Task: estimate the band alignment (HSE06, as a correction to r2SCAN+rVV10) result for the AsP3S6(100) surface [P2_1/m, no. 11].
Answer: HSE06 driving force for photocatalytic H₂ evolution at pH 7 0.42 eV, E(O₂/H₂O) − EV (HSE06, pH 7) 1.18 eV and minimum HSE06 band-edge margin of the lowest-energy surface for straddling the water redox potentials at neutral pH 0.42 eV